At the r2SCAN+rVV10 level, Sb2AsS2 [C2/m, No. 12] shows an E_f(V_S) at the surface of 1.20 eV.
According to r2SCAN+rVV10, Bi3InS6 [P21/m] (element: S) has an E_f(V_S) at the surface of 1.64 eV.